{"compound": "aqueous [Ca(HO2)(H2O)6]⁺", "system": "dodecahedral, singlet, ligand bound by 1 O and 1 OH, protonated at coordinated O; ligand, in any protonation state: peroxide", "method": "B3LYP-D4/C-PCM with 12 explicit outer waters", "average Ca–O(ligand) bond length [angstrom]": 2.349, "mean bond length from Ca to the ligand's OH [Å]": 2.482, "average Ca–OH₂ bond length [angstrom]": 2.491, "total number of HBs donated to the outer solvating waters": 13, "number of H-bonds accepted from outer-shell waters": 5}